DFT results

With DFT (r2SCAN), we obtain for VAg6In [P4/mmm, tetragonal] (remark: not the ground state) a mean atomic volume of 17.8 Å³ per atom.

With HSE06@PBE, we obtain for PbSb2O6 [P-31m] (+1.5% uniaxial strain along [1-100]) a calculated minimum direct band gap of 3.418 eV.

Calculations on CsCl-type AgSc ((001) plane strained biaxially by -0.5%) with DFT-PBEsol yield a lowest zone-center optical phonon frequency (negative if imaginary) of 172.8 cm^-1.

Calculations on IrPd3Ge4 [Pm, monoclinic] with SevenNet-l3i5 (machine-learned potential) yield a formation energy per atom of -0.43 eV per atom.